formula & symmetry & system & experiment & theory & remark & calculated Eg [eV] \\
\hline
pyrite-type PtN₂ & - & -0.75% uniaxial deformation along [001] & - & sX-LDA & - & 1.80 \\
RhMo₃ & Fm3̄m & - & - & MS2 & - & 0.00 \\
RuTaSb & F4̄3m & - & - & DD-RSH-CAM & - & 1.09 \\
Co₄NbSc & F4̄3m & (110) in-plane biaxial strain of +2% & - & HSE06 & - & 0.00 \\
AlCuNiZr & P6₃mc & - & - & PBEsol & - & 0.00 \\
BaSrNi2O6 & Fm-3m & - & - & HSE12s & - & 0.00 \\
GeSn₂ & P3m1 & under uniaxial strain of +4.5% in the [0001] direction, other dimensions fixed & - & HSE06 & - & 0.00 \\
Pb₂Cd₃ZnSr₂Si₂ & C2 & - & - & HISS & - & 0.00 \\
AlInBSb₃ & Cm & - & - & HSE06 & - & 0.39 \\
ZnBeSeTe & R3m & under uniaxial strain of +4.5% in the [11̄00] direction, other dimensions fixed & - & DSH & - & 2.45 \\
Ba₃BrCl₅ & Amm2 & - & - & PBEsol & - & 4.33 \\
TaTi₂Ge₂Si₄ & C222 & - & - & HSE06 & - & 0.00 \\
t-HfO₂ & - & +1% uniaxial deformation along [110] & unstrained HfO2 (amorphous): band gap 5.7 eV (electron energy loss spectroscopy) & HSE06 & - & 6.29 \\
Mo₂AlTlO₈ & P3̄m1 & cell parameters taken from CsAlMo₂O₈ & - & LDA+U & - & 4.24 \\
NbV2Zn3 & C2/m & on the lattice of NbV2Al3 & - & HISS & - & 0.00 \\
WCdBa₂O₆ & I4/m & 6 GPa & - & N12-SX & - & 4.78 \\
HfCdO₃ & R3̄ & - & - & N12-SX & - & 4.74 \\
CaBa₂B₂Se₆ & C2/m & - & - & HSE06 & - & 2.57 \\
AgPdSc & Cmcm & [010], [100] shear strain component = +4.5% & - & PBEsol & - & 0.00 \\
AlIn₃ScN₅ & R3m & +3% uniaxial deformation along [11̄00] & - & HSE06 & - & 1.37 \\
AlLi₂ & C2/m & - & - & N12 & - & 0.00 \\
Ga3AlAs4 & Amm2 & - & Ga0.75Al0.25As (alloy, F-43m): band gap 1.81 eV (film, 300 K, direct, reflectivity) & HSE06 & - & 1.58 \\
LaSeO3F & P-1 & -4.5% uniaxial strain along [001], other dimensions held & - & evGW0@r2SCAN & - & 7.18 \\
AlNaP₂S₆ & C2 & - & - & DD-r2SCANH & - & 4.43 \\
Ca₅SrP₃At₃ & Cm & 4.5 GPa & - & optPBE-vdW & - & 1.54 \\
PtPd₅ & P4/mmm & - & - & HSEsol & doubtful: it relaxed to a cell whose proportions differ from the given one's by over 8% & 0.00 \\
VPt3 & Pm-3m & - & - & rev-vdW-DF2 & - & 0.00 \\
Al₂GaSc₂N₅ & R3m & cell parameters taken from Sc₂InAl₂N₅ & - & evGW@r2SCAN & - & 2.30 \\
ZnLaPO & R3̄m & -1.5% uniaxial deformation along [112̄0] & unstrained ZnLaPO (P4/nmm): band gap 1.5 eV (approximate) & r2SCAN+D3(BJ) & - & 1.46 \\
Zn₂Sn₄S₃Se₃ & P3m1 & - & - & HISS & - & 1.03 \\
In₃MgBa & I4̄m2 & (001) plane strained biaxially by +1%, remaining dimensions unchanged & - & LDA (VWN) & - & 0.00 \\
PtMoTi₂ & Fm3̄m & - & - & BEEF-vdW & - & 0.00 \\